Computed values

formula & system & method & remark & result \\
\hline
interstitial H in amorphous In-Ga-Zn-O with an In:Ga:Zn atomic ratio of 4:2:3 & q = -1, d(H–In) = 1.88 Å, d(H–Ga) = 1.97, 2.06 Å, nearest H···O = 2.43 Å & r2SCAN & a learned potential made the glass; this method's wavenumbers just missed their lab check & harmonic ν$_{max}$ of H 1307 cm-1; Bader net charge on hydrogen -0.48 e \\
hydroxylated wurtzite ZnO(0001), with 5.6 bridging OH per nm² & reaction O-H* + InMe3 → O-InMe2* + CH4 (first ligand exchange), 1.08 nm² cell & r²SCAN+rVV10 & the polar slab has an unscreened field & Bader net atomic charge on the reacting H atom, transition state 0.53 e; Bader net atomic charge on the reacting In atom, transition state 1.47 e; Bader net atomic charge on the reacting C atom, transition state -0.41 e \\
a-In–Ga–Zn–O with cation ratio In:Ga:Zn = 3:2:1 & Ga atom (bonded to 5 O; 3.82 Å from the defect) at an O vacancy (charge +2; the missing O was bonded to 4 In; nearest metals In at 2.4 Å, In at 2.6 Å, In at 2.6 Å, In at 2.7 Å and Ga at 3.8 Å) & LAK on r²SCAN geometries & such values missed their lab check; a learned potential made the glass; the sign means little, as η is near 1 & ⁷¹Ga quadrupolar coupling constant C_Q -20.8 MHz \\
gas-phase reaction SeH(hmds) → SeH + hmds & hmds: bis(trimethylsilyl)amido & r²SCAN-D4//PBE0-D3(BJ) & not checked against measurements & bond dissociation energy at 298 K (as an enthalpy) 230.6 kJ mol⁻¹ \\